First-principles data

DFT (PBE) predicts that the rock-salt lanthanum monoselenide(110) surface (space group Fm-3m) (t_film = 12.7 Å) has a work function of 2.4 eV.

r2SCAN+D3(BJ)-ATM predicts that the point defect In_Mo in Mo1 Re1 S2 Te2 (space group Imm2) (1 out of 4) has a density of electronic states g(E) within roughly 0.4 eV on either side of the Fermi level of 0.379 states/eV per atom.

MS2 gives the ordered Ga0.5Al0.5P(11-20) surface (space group R3m) (t_film = 11.6 Å) an electron affinity (EA) of 4.4 eV.

DFT (PBEsol) gives the neutral point defect V_Hf in ordered Hf0.5Ti0.5Ga2 (space group I-4m2) (24-atom supercell) a density of electronic states g(E) within roughly 0.4 eV on either side of the Fermi level of 0.384 states/eV per atom.

DFT (PBEsol) gives the point defect Cl_Se (site 2 of 2) in Cd3 S2 Se1 (space group P3m1) (doped with 25% chlorine) (remark: doubtful) a net spin magnetisation per cell of 0.165 μB and a maximum local spin moment of 0.037 μB.

DFT (PBEsol) gives the Ba2 F2 Mn2 O1 Se2(100) surface (space group I4/mmm) (t_film = 6.4 Å) (remark: doubtful) a maximum local spin moment of 3.540 μB.

DFT (PBEsol) gives the neutral point defect V_Si in Ge2 N4 Si1 (space group P2_1/m) (relative to the pure elements, supercell of 28 atoms) a formation enthalpy of 11.8 eV.

DFT (PBE) predicts that a freestanding sheet of As5 P1 Si6 has an E_form of -0.1 eV/atom.